ordered Sc0.8Al0.1In0.1N (No. 83), +4.5% shear, axes [110] and [001]
functional: DFT (PBEsol)
average distance from each atom to its closest neighbor: 2.175 Å
minimum distance from Sc to its nearest neighbors: 2.154 Å
longest center-to-vertex distance in the Sc coordination polyhedron: 2.305 Å

ScB4N5 (No. 160), using the AlB4N5 cell parameters
functional: DFT (PBEsol)
average distance from each atom to its closest neighbor: 1.548 Å
⟨d_NN⟩ (Sc site, 4-fold coordination): 1.919 Å

BiSb3Se6, free-standing 2D crystal
functional: DFT (PBE)
average distance from each atom to its closest neighbor: 2.821 Å
height difference Δz between the highest and lowest atoms: 6.968 Å
lattice parameter along the a axis: 4.090 Å
lattice parameter b: 7.116 Å
average distance from the Se site to its first coordination shell: 2.939 Å

HfSiC2 (P3m1), +0.75% shear strain between [1-100] and [0001]
functional: DFT (PBE)
average distance from each atom to its closest neighbor: 1.991 Å
minimum distance from Hf to its nearest neighbors: 2.097 Å
longest center-to-vertex distance in the Hf coordination polyhedron: 2.233 Å

Rb2PtS2 (No. 71), uniaxial strain ∥ [100]: -3.6%, transverse dimensions constant
functional: DFT (PBE)
average distance from each atom to its closest neighbor: 2.773 Å
minimum distance from Rb to its nearest neighbors: 3.385 Å
longest center-to-vertex distance in the Rb coordination polyhedron: 4.242 Å

ScInO3 (No. 155), using the ScGaO3 cell parameters
functional: DFT (PBEsol)
average distance from each atom to its closest neighbor: 1.995 Å
⟨d_NN⟩ (In site, 6-fold coordination): 2.098 Å

CuAu-ordered Ga0.5Al0.5N, +3% shear, axes [110] and [001]
functional: DFT (PBEsol)
average distance from each atom to its closest neighbor: 1.901 Å
minimum distance from N to its nearest neighbors: 1.888 Å
longest center-to-vertex distance in the N coordination polyhedron: 1.956 Å

edgarbaileyite (Hg6Si2O7), uniaxial strain ∥ [010]: +1%, transverse dimensions constant
functional: DFT (PBEsol)
average distance from each atom to its closest neighbor: 1.839 Å
minimum distance from Si to its nearest neighbors: 1.626 Å
longest center-to-vertex distance in the Si coordination polyhedron: 1.657 Å